Calculated properties

Task: estimate the r²SCAN result for CaMgRhIn3 (Pmma).
Answer: Vzz(Ca) -2.41 ×10²¹ V/m², η of the EFG at Ca 0.38, absolute value of eQV_zz/h at the calcium nucleus 2.37 MHz, frequency of the uppermost Ca NQR line 0.501 MHz, Vzz(Mg) -3.43 ×10²¹ V/m² and η of the EFG at Mg 0.08

Task: estimate the r²SCAN result for CaNi9Si3 (calcium nickel silicide) (C2/m, #12).
Answer: Vzz(Ca) -0.73 ×10²¹ V/m², η of the EFG at Ca 0.40, absolute value of eQV_zz/h at the calcium nucleus 0.721 MHz and frequency of the uppermost Ca NQR line 0.152 MHz

Q: What does r²SCAN+rVV10 give for CsCaAlTe3 (cesium calcium aluminum telluride) (Cmcm, #63)?
A: The Vzz(Cs) is 3.25 ×10²¹ V/m², the η of the EFG at Cs is 0.37, the absolute value of eQV_zz/h at the cesium nucleus is 0.269 MHz, the frequency of the uppermost Cs NQR line is 0.057 MHz, the Vzz(Ca) is 1.17 ×10²¹ V/m² and the η of the EFG at Ca is 0.35.

Task: estimate the r²SCAN result for KCd(CO3)F (P-6c2, #188).
Answer: Vzz(K) -2.15 ×10²¹ V/m², η of the EFG at K 0.00, absolute value of eQV_zz/h at the potassium nucleus 3.13 MHz, frequency of the uppermost K NQR line 1.57 MHz, Vzz(Cd) -0.095 ×10²¹ V/m² and η of the EFG at Cd 0.00